Simulation summary

Formula & Symmetry & System & Method & Result \\
\hline
IrCu$_2$O$_5$ & C2/c & - & DFT (r2SCAN) & quadrupole coupling size (Ir) 331 MHz; highest NQR line (Ir) 171 MHz \\
Zn$_2$AuPt & P4/mmm & Mössbauer hyperfine parameters of 197Au & DFT (r2SCAN) & quadrupole splitting (Au) 1.11 mm/s; field gradient Vzz (Au) 10.5 ×10²¹ V/m²; field gradient's asymmetry (Au) 0.00 \\